We ran the study of a defect in HSE06 (on r2SCAN's structures) on Mg on Li's site in Li2W2O7 [P-1] and found that its defect's deepest level by HSE06, from the nearer band edge is 0.96 eV and its dopant donor level below the conduction-band bottom, by HSE06 is 0.96 eV.
When CaGe$_2$O$_5$ [Pbam, orthorhombic] is calculated with r2SCANh, the calculated band gap is 4.8 eV.
We ran DFT (r2SCAN) on YMo$_{15}$C$_8$ [P1, triclinic] and found that its density is 8.79 g/cm³, its energy above competing phases is 55 meV/atom, its cohesive energy is 6.35 eV/atom and its states at Fermi level is 0.50 per eV per atom.
We ran DFT (r2SCAN) on Ta$_4$NiSi [P4/mcc, tetragonal] and found that its volume is 16 Å³/atom.
When chalcopyrite AgAlS2 [I-42d] is calculated with DFT (r2SCAN), the change of the gap with temperature near 300 K at a fixed lattice, with r2SCAN's phonons is -0.460 meV/K.
We ran r2SCAN+rVV10 on the (121) surface plane of AgCuZnSnTe$_4$ [I$\bar{4}$, tetragonal] and found that its surface energy is 0.5 J/m2.
When Na$_4$Ag$_2$MnCl$_8$ [C2/m, monoclinic] is calculated with hybrid DFT (HSE06), the calculated band gap is 4.6 eV.
We ran DFT (r2SCAN) on RbK4Ba3Bi4Hf4O24 [P-43m] and found that its shear modulus is 93 GPa and its Young's modulus is 230 GPa.